Calculated properties

With r2SCAN, we obtain for rhombohedral RhV3Zr2 (space group R-3m, no. 166) a modulus of elasticity in shear of 62.3 GPa, an E of 167 GPa, a Poisson ratio of 0.34, a density of 7.36 g/cm^3, a bulk modulus (K) of 172 GPa and a universal anisotropy index (5G_V/GR + KV/KR − 6) of 0.16.
With r2SCAN, we obtain for monoclinic Ge3NiY3 (space group C2/m, no. 12) a modulus of elasticity in shear of 60.5 GPa, an E of 149 GPa, a Poisson ratio of 0.23, a density of 6.25 g/cm^3, a bulk modulus (K) of 91.6 GPa and a universal anisotropy index (5G_V/GR + KV/KR − 6) of 0.18.
Calculations on tetragonal GaRuY2 (space group P4/mmm, no. 123) with r2SCAN yield a modulus of elasticity in shear of 44.5 GPa, an E of 115 GPa, a Poisson ratio of 0.29, a density of 6.80 g/cm^3, a bulk modulus (K) of 88.2 GPa and a universal anisotropy index (5G_V/GR + KV/KR − 6) of 0.22.
With r2SCAN, we obtain for hexagonal Al3Mg2Ni (space group P63/mmc, no. 194) a modulus of elasticity in shear of 58.8 GPa, an E of 145 GPa, a Poisson ratio of 0.23, a density of 3.22 g/cm^3, a bulk modulus (K) of 89.7 GPa and a universal anisotropy index (5G_V/GR + KV/KR − 6) of 0.12.
With r2SCAN, we obtain for monoclinic LaRuZn11 (space group C2/m, no. 12) a modulus of elasticity in shear of 46.6 GPa, an E of 120 GPa, a Poisson ratio of 0.29, a density of 7.76 g/cm^3, a bulk modulus (K) of 96.0 GPa and a universal anisotropy index (5G_V/GR + KV/KR − 6) of 0.50.
With r2SCAN, we obtain for tetragonal CoSi3Y (space group I4mm, no. 107) a modulus of elasticity in shear of 77.7 GPa, an E of 195 GPa, a Poisson ratio of 0.25, a density of 4.98 g/cm^3, a bulk modulus (K) of 131 GPa and a universal anisotropy index (5G_V/GR + KV/KR − 6) of 0.02.
Calculations on tetragonal GaMgMnO4 (space group P4122, no. 91) with r2SCAN+U yield a modulus of elasticity in shear of 72.5 GPa, an E of 190 GPa, a Poisson ratio of 0.31, a density of 4.75 g/cm^3, a bulk modulus (K) of 167 GPa and a universal anisotropy index (5G_V/GR + KV/KR − 6) of 1.0.
With r2SCAN, we obtain for tetragonal Ir5W4Zn (space group P4/mmm, no. 123) a modulus of elasticity in shear of 178 GPa, an E of 450 GPa, a Poisson ratio of 0.27, a density of 20 g/cm^3, a bulk modulus (K) of 319 GPa and a universal anisotropy index (5G_V/GR + KV/KR − 6) of 0.52.
With r2SCAN, we obtain for tetragonal GaIr2Ta (space group I4/mmm, no. 139) a modulus of elasticity in shear of 98.3 GPa, an E of 264 GPa, a Poisson ratio of 0.34, a density of 17.6 g/cm^3, a bulk modulus (K) of 277 GPa and a universal anisotropy index (5G_V/GR + KV/KR − 6) of 1.4.
Calculations on filled skutterudite Co4GaSb12 with r2SCAN yield a modulus of elasticity in shear of 57.2 GPa, an E of 142 GPa, a Poisson ratio of 0.24, a density of 7.78 g/cm^3, a bulk modulus (K) of 91.2 GPa and a universal anisotropy index (5G_V/GR + KV/KR − 6) of 0.27.
Calculations on tetragonal Ag5AsO4Se (space group P4/nmm, no. 129) with r2SCAN yield a modulus of elasticity in shear of 20.1 GPa, an E of 54.6 GPa, a Poisson ratio of 0.36, a density of 7.00 g/cm^3, a bulk modulus (K) of 64.5 GPa and a universal anisotropy index (5G_V/GR + KV/KR − 6) of 0.22.
Calculations on panichiite (Cl6H8N2Sn) with r2SCAN+rVV10 yield a modulus of elasticity in shear of 6.9 GPa, an E of 18.2 GPa, a Poisson ratio of 0.32, a density of 2.40 g/cm^3, a bulk modulus (K) of 17.0 GPa and a universal anisotropy index (5G_V/GR + KV/KR − 6) of 0.38. Experimentally, it has a shear modulus of 8.5 GPa (292 K, Hill average of single-crystal elastic constants), a Young's modulus of 21.2 GPa (292 K, Hill average of single-crystal elastic constants), a Poisson's ratio of 0.24 (292 K, Hill average of single-crystal elastic constants), a density of 2.4 g/cm³ (cubic, single crystal, 292 K) and a bulk modulus of 13.6 GPa (single crystal, 292 K, from single-crystal elastic constants).
Calculations on orthorhombic O6Pt3Zn (space group Cmmm, no. 65) with r2SCAN yield a modulus of elasticity in shear of 68.4 GPa, an E of 186 GPa, a Poisson ratio of 0.36, a density of 11.1 g/cm^3, a bulk modulus (K) of 221 GPa and a universal anisotropy index (5G_V/GR + KV/KR − 6) of 3.2.
With r2SCAN, we obtain for monoclinic PdPt3Rh4 (space group C2/m, no. 12) a modulus of elasticity in shear of 107 GPa, an E of 282 GPa, a Poisson ratio of 0.31, a density of 15.8 g/cm^3, a bulk modulus (K) of 253 GPa and a universal anisotropy index (5G_V/GR + KV/KR − 6) of 0.32.
With r2SCAN, we obtain for CuPtPS2 (space group Cmc21) a modulus of elasticity in shear of 56.2 GPa, an E of 147 GPa, a Poisson ratio of 0.31, a density of 7.08 g/cm^3, a bulk modulus (K) of 129 GPa and a universal anisotropy index (5G_V/GR + KV/KR − 6) of 0.59.
With r2SCAN, we obtain for tetragonal Cu3MnZn12 (space group P4/mmm, no. 123) a modulus of elasticity in shear of 41.8 GPa, an E of 111 GPa, a Poisson ratio of 0.33, a density of 8.04 g/cm^3, a bulk modulus (K) of 110 GPa and a universal anisotropy index (5G_V/GR + KV/KR − 6) of 2.3.